According to r2SCAN+rVV10, the band of the antisymmetric N-H stretch of NH2 bonded to Si (4 modes per cell) at the reacting site before the step N-H* + HfCl4 → N-HfCl3* + HCl on Si(100)-(2×1) surface made up of H–Si–Si–NH₂ dimers with all NH₂ groups on one side of the row (A_cell = 1.2 nm²) has a mean length of the bonds involved in the stretch of 1.013 Å and a Cartesian harmonic force constant k coupling the two atoms along their bond of 41.3 eV/Å².
At the one-shot HSE06 on r2SCAN+rVV10 orbitals and geometries level, an unsupported 5-cation-layer HfO₂ (201) slab cleaved from the antipolar Pbca phase (indexing cell: 10.0 × 5.2 × 5.0 Å, adsorbates: none) (remark: not checked against measurements) shows an E_rel of the parent crystal (reference: bulk monoclinic P21/c) of 56.9 meV per cation.
According to DD-PBE0 on HSE06 geometries, the (Sn_Ga + Va_Ga) complex in IGZO (space group P2/m) (Ga and Zn ordered in rows, charge -1, spin 1/2, about C1 symmetry, nucleus: Ga with 5 O at 1.85 to 2.21 Å, 1.88 Å from the atom with the most spin) (remark: this charge is never the stable one) has a ⁶⁹Ga quadrupole coupling constant of -13.6 MHz and a N↑ − N↓ in the atom's Voronoi cell of -0.009 electrons.
According to CCSD(T)//ωB97X-D3(BJ), gaseous Sn(iPr) (name: isopropyltin) (remark: not checked against measurements) has a vertical ionization energy of 6.66 eV, an adiabatic ionisation potential (AIP) of 6.61 eV, a vertical first electron affinity of 0.95 eV, an AEA of 1.06 eV and a first VDE of the corresponding monoanion of 1.05 eV.
At the r2SCAN with HSE06 band edges level, the point defect Ti_Al in Al₇BN₈ (space group Cm) (alloy with ordered site occupancy, 4b crystallographic site with 4 adjacent nitrogen atoms, 1.90 Å away on average) (remark: this method missed its lab check on levels) shows a 0–0 transition energy for hole capture starting from charge state 0 of 3.40 eV, a Franck–Condon shift for hole capture at charge 0 of 0.81 eV, a mean phonon energy Eph for capture of a hole by the 0 charge state of 88 meV, a Huang–Rhys factor (lower bound) for hole capture in the 0 charge state of 9.2, a ΔEb (classical, nonradiative hole capture, q = 0) of 2.07 eV and an emission bandwidth at 300 K for hole capture by a center of charge 0 of 0.65 eV.
According to r²SCAN, O interstitial in an amorphous In-Ga mixed oxide (In:Ga = 2:1 by moles of metal) (defect charge -1, one O–Ga bond (1.84 Å) and two O–In bonds (2.12, 2.14 Å)) (remark: a learned potential made the glass) has a Bader partial charge on that oxygen of -1.17 e.
At the HSE level, the point defect Si_Zr in monoclinic zirconia (space group P2₁/c) (charge +1, spin 1/2, about C1 symmetry, nucleus: Zr with 7 O at 2.08 to 2.19 Å, 2.08 Å from the atom with the most spin) (remark: the isotropic part lacks core polarization) shows a b(⁹¹Zr) (axial hf coupling, A∥ = a + 2b) of 0.46 MHz.
According to DD-PBE0 on HSE06 geometries, the point defect Cl_As in zinc-blende gallium arsenide (space group F-43m) (charge +1, spin 1/2, about C3v symmetry, nucleus: As with 4 Ga at 2.44 to 2.46 Å, 2.46 Å from the atom with the most spin, mean of 3 alike) (remark: this charge is never the stable one; the isotropic part lacks core polarization) has an isotropic hyperfine coupling to arsenic-75 of 110 MHz and an axial component T of the As-75 hyperfine tensor (A∥ = a_iso + 2T) of 13.6 MHz.
According to LAK on r2SCAN geometries, an O atom (bonded to 1 Ga and 3 Zn; 2.46 Å from the defect) at interstitial H (charge -1; as a hydroxyl; nearest metals Ga at 2.4 Å, Zn at 2.4 Å, Zn at 2.6 Å, Zn at 2.7 Å and Zn at 2.9 Å) in non-crystalline In–Ga–Zn oxide with [In]:[Ga]:[Zn] = 2:1:2 (remark: such values missed their lab check; a learned potential made the glass; metals trap two of the electrons, and in HSE06 such forms are almost never as stable as charge +1; includes a lasting rearrangement of the glass) has a ¹⁷O quadrupole coupling constant (C_Q) of 1.95 MHz.
At the r2SCAN on PBEsol geometries level, randomly placed Al vacancies in Ru2Al3 (space group I4/mmm) (6.0 per 100 lattice sites, or 10% of the Al sites) shows a rough proportion of the projected density of states (PDOS) at the Fermi energy due to aluminum of 4 % and a rough proportion of the projected density of states (PDOS) at the Fermi energy due to ruthenium of 96 %.
At the r²SCAN level, the point defect Sb_B in cubic boron arsenide (in the q = 0 charge state) (remark: such values missed their lab check, which had only other elements) shows an initial-state B 1s BE shift vs. the perfect crystal (avg. of 3 atoms, 3.3 Å from defect center) of -0.07 eV, an initial-state B 1s BE shift vs. the perfect crystal (avg. of 6 atoms, 3.5 Å from defect center) of 0.15 eV and an initial-state B 1s BE shift vs. the perfect crystal (avg. of 3 atoms, 3.7 Å from defect center) of 0.18 eV.
According to rev-vdW-DF2, the reaction RhO(chd)* → Rh(chd)* + O* on Rh(211) (chd: 1,3-cyclohexadiene) has a Rh–O distance in the transition state, breaking bond of 2.36 Å, a magnitude of the imaginary vibrational wavenumber at the saddle point, slab kept rigid of 124 cm⁻¹, a net atomic Bader charges summed over the adsorbate in the transition state of -0.64 e and a ΔZPE‡ (forward) of -0.04 eV.